DFT results

Calculations on the (001) surface of Sr3MgIn (Cmcm) (11.5 Å film) with TM yield a vacuum work function of 2.9 eV.
Calculations on a 2D form of Hf₂Se₆Ta (R-3, No. 148) (1 layer thick) with rVV10 yield a vacuum work function of 5.0 eV.
With HSE06 hybrid DFT, we obtain for the AlRu₃Ta₂ (101) surface (P4/mmm, No. 123) (11.8 Å thick) a vacuum work function of 3.6 eV.
Calculations on the AuCu₂ (110) surface (I4/mmm, No. 139) (4.3 Å thick) with N12 yield a vacuum work function of 4.6 eV.
Calculations on the (0001) surface of hcp Ca (P63/mmc) (19.2 Å film) with r2SCAN meta-GGA yield a vacuum work function of 3.1 eV. In experiments on Ca (Fm-3m), the work function is 2.8 eV (polycrystal, averaged literature data).
With rMS-RPBEl, we obtain for the Hf₆PtTe₂ (10-10) surface (P-62m, No. 189) (6.6 Å thick) a vacuum work function of 3.7 eV.
Calculations on the AsLa₂Se (110) surface (P4/mmm, No. 123) (15.2 Å thick) with GGA-PBEsol yield a vacuum work function of 2.8 eV.
Calculations on the Ba₅MgSr₄ (101) surface (P4/mmm, No. 123) (12.9 Å thick) with vdW-DF3-opt1 yield a vacuum work function of 2.6 eV.
Calculations on the (100) surface of TaMnPt2 (I4/mmm) (7.7 Å film) with BEEF-vdW yield a vacuum work function of 4.7 eV.
With r2SCAN meta-GGA, we obtain for the FeNb₂Ta₃ (100) surface (Cmmm, No. 65) (9.0 Å thick) a vacuum work function of 4.6 eV.
With DFT-LDA, we obtain for a 2D form of Pd₂PtSe₃Te₃ (R3, No. 146) (2 ML) (remark: doubtful) a vacuum work function of 4.5 eV.
With HSE06 hybrid DFT, we obtain for the (001) surface of Ti4W (P21/m) (13.8 Å film) a vacuum work function of 3.3 eV.
With r2SCAN+SOC, we obtain for the MoNb₂Zn (110) surface (P4/mmm, No. 123) (11.5 Å thick) a vacuum work function of 4.7 eV.
Calculations on a (110) film of Mg3La4Sc (about 11 Å thick) with rVV10 yield a vacuum work function of 3.2 eV.
Calculations on the Li₂N₂U (10-11) surface (P-3m1, No. 164) (10.5 Å thick) with DFT-LDA yield a vacuum work function of 2.8 eV.
Calculations on a film with its surfaces parallel to the (10-10) planes of Ba₇CaSr₄ (~12 Å thick, indexed on the ordered crystal's axes, outermost Ba replaced by K) with r2SCAN meta-GGA yield a vacuum work function of 2.3 eV.
Calculations on the As₂SiTi₃Zr₃ (10-10) surface (P-62m, No. 189) (12.0 Å thick) with r2SCAN+SOC yield a vacuum work function of 3.6 eV.
With HSEsol, we obtain for the NiPt₂ (001) surface (I4/mmm, No. 139) (11.0 Å thick) a vacuum work function of 5.7 eV.
Calculations on the Pt₂ScSi (010) surface (Cmcm, No. 63) (9.8 Å thick) with r2SCAN meta-GGA yield a vacuum work function of 3.6 eV.
With HSE12, we obtain for a film with its surfaces parallel to the (110) planes of In₃Zr₅ (t_film ≈ 8 Å, surface ∥ parent {101}_tet, Sn replacing the outermost In) a vacuum work function of 4.1 eV.
With AM05, we obtain for the Co₂GaZn₂ (100) surface (P4/mbm, No. 127) (11.8 Å thick) a vacuum work function of 3.9 eV.
Calculations on the (010) surface of Au2GaSn2 (Cmc21) (19.4 Å film) with GGA-PBEsol yield a vacuum work function of 4.3 eV.
With vdW-DF-cx, we obtain for the AuTi₂ (001) surface (I4/mmm, No. 139) (22.3 Å thick) a vacuum work function of 4.2 eV.
Calculations on the CuLaRuY (110) surface (F-43m, No. 216) (7.3 Å thick) with HSE06 hybrid DFT yield a vacuum work function of 3.2 eV.